With binary-encounter-Bethe (BEB) theory on Hartree-Fock orbitals with an ωB97M-V threshold, we obtain for gaseous FeI(CO)2 (name: dicarbonyliodoiron) (remark: not checked against measurements; Hartree-Fock's electronic state may differ from DFT's) a peak total electron-impact ionization cross section of 12.9 Å² and an electron energy at the peak of the ionization cross section of 74 eV.

Calculations on gaseous MgCp(SH) (name: (cyclopentadienyl)(sulfanyl)magnesium) with binary-encounter-Bethe (BEB) theory on Hartree-Fock orbitals with an ωB97M-V threshold (remark: not checked against measurements) yield a peak total electron-impact ionization cross section of 17.3 Å² and an electron energy at the peak of the ionization cross section of 66 eV.

With binary-encounter-Bethe (BEB) theory on Hartree-Fock orbitals with an ωB97M-V threshold, we obtain for gaseous Mo(cod)(CO)4 (name: tetracarbonyl(1,5-cyclooctadiene)molybdenum) (remark: not checked against measurements; Hartree-Fock's electronic state may differ from DFT's) a peak total electron-impact ionization cross section of 33.8 Å² and an electron energy at the peak of the ionization cross section of 82 eV.

Calculations on gaseous NbH4 (name: niobium tetrahydride) with binary-encounter-Bethe (BEB) theory on Hartree-Fock orbitals with an ωB97M-V threshold (remark: not checked against measurements; Hartree-Fock's electronic state may differ from DFT's) yield a peak total electron-impact ionization cross section of 6.97 Å² and an electron energy at the peak of the ionization cross section of 63 eV.

Calculations on gaseous In(OH) (name: hydroxoindium) with binary-encounter-Bethe (BEB) theory on Hartree-Fock orbitals with an ωB97M-V threshold (remark: not checked against measurements) yield a peak total electron-impact ionization cross section of 6.04 Å² and an electron energy at the peak of the ionization cross section of 82 eV.

With binary-encounter-Bethe (BEB) theory on Hartree-Fock orbitals with an ωB97M-V threshold, we obtain for gaseous InMe3(PMe3) (name: trimethyl(trimethylphosphine)indium) (remark: not checked against measurements) a peak total electron-impact ionization cross section of 25.9 Å² and an electron energy at the peak of the ionization cross section of 72 eV.

With binary-encounter-Bethe (BEB) theory on Hartree-Fock orbitals with an ωB97M-V threshold, we obtain for gaseous YI2 (name: yttrium diiodide) (remark: not checked against measurements; Hartree-Fock's electronic state may differ from DFT's) a peak total electron-impact ionization cross section of 15.7 Å² and an electron energy at the peak of the ionization cross section of 52 eV.

Calculations on gaseous Ta(NEt)Br3 (name: tribromo(ethylimido)tantalum) with binary-encounter-Bethe (BEB) theory on Hartree-Fock orbitals with an ωB97M-V threshold (remark: not checked against measurements; Hartree-Fock's electronic state may differ from DFT's) yield a peak total electron-impact ionization cross section of 22.4 Å² and an electron energy at the peak of the ionization cross section of 68 eV.

Calculations on gaseous cyclohexanone with binary-encounter-Bethe (BEB) theory on Hartree-Fock orbitals with an ωB97M-V threshold yield a peak total electron-impact ionization cross section of 15.0 Å².

With binary-encounter-Bethe (BEB) theory on Hartree-Fock orbitals with an ωB97M-V threshold, we obtain for gaseous Hf(MeCp) (name: (methylcyclopentadienyl)hafnium) (remark: not checked against measurements; its ionization threshold is unsure; Hartree-Fock's electronic state may differ from DFT's) a peak total electron-impact ionization cross section of 19.3 Å² and an electron energy at the peak of the ionization cross section of 64 eV.

With binary-encounter-Bethe (BEB) theory on Hartree-Fock orbitals with an ωB97M-V threshold, we obtain for gaseous [LiCl]2 (name: lithium chloride dimer) (remark: not checked against measurements) a peak total electron-impact ionization cross section of 9.94 Å² and an electron energy at the peak of the ionization cross section of 61 eV.

With binary-encounter-Bethe (BEB) theory on Hartree-Fock orbitals with an ωB97M-V threshold, we obtain for gaseous PH(OMe) (name: hydrido(methoxo)phosphorus) (remark: not checked against measurements) a peak total electron-impact ionization cross section of 8.00 Å² and an electron energy at the peak of the ionization cross section of 74 eV.